Computed values

Crystal & Symmetry & Functional & Result \\
\hline
Ti6C5 & No. 12 & DFT-r2SCAN & product of λ and the phonons' mean square energy in r2SCAN, with any correction for spin-orbit coupling 757 meV²; logarithmic mean energy of the phonons that couple in r2SCAN, with any correction for spin-orbit coupling 49.4 meV \\
CaTiAs2 & No. 166 & DFT-r2SCAN & product of λ and the phonons' mean square energy in r2SCAN, with any correction for spin-orbit coupling 106 meV²; logarithmic mean energy of the phonons that couple 19.3 meV \\
Sc6CN2 & C2/m & DFT-r2SCAN & product of λ and the phonons' mean square energy in r2SCAN, with any correction for spin-orbit coupling 372 meV²; logarithmic mean energy of the phonons that couple 33.3 meV \\
MoGa12 & No. 229 & DFT-r2SCAN & product of λ and the phonons' mean square energy in r2SCAN, with any correction for spin-orbit coupling 65 meV²; logarithmic mean energy of the phonons that couple 14.7 meV \\
Sc3As2S & No. 71 & DFT-r2SCAN & product of λ and the phonons' mean square energy in r2SCAN, with any correction for spin-orbit coupling 154 meV²; logarithmic mean energy of the phonons that couple in r2SCAN, with any correction for spin-orbit coupling 24.7 meV \\
La2NiGaSn5 & No. 38 & Eliashberg theory (on r²SCAN's linear response, with PBEsol's spin-orbit correction) & product of λ and the phonons' mean square energy in r2SCAN, with any correction for spin-orbit coupling 70 meV²; logarithmic mean energy of the phonons that couple in r2SCAN, with any correction for spin-orbit coupling 10.4 meV \\
Sc5O7 & No. 12 & DFT-r2SCAN & product of λ and the phonons' mean square energy in r2SCAN, with any correction for spin-orbit coupling 654 meV²; logarithmic mean energy of the phonons that couple in r2SCAN, with any correction for spin-orbit coupling 39.8 meV; thermodynamic critical field at 0 K 0 mT \\
LaNi2Al5 & Immm & DFT-r2SCAN & product of λ and the phonons' mean square energy in r2SCAN, with any correction for spin-orbit coupling 155 meV²; logarithmic mean energy of the phonons that couple in r2SCAN, with any correction for spin-orbit coupling 20.0 meV; thermodynamic critical field at 0 K 0 mT \\